Simulation summary

With DFT (r2SCAN), we obtain for Sn2HfSiO8 (Cmmm) a calculated direct band gap of 3.000 eV.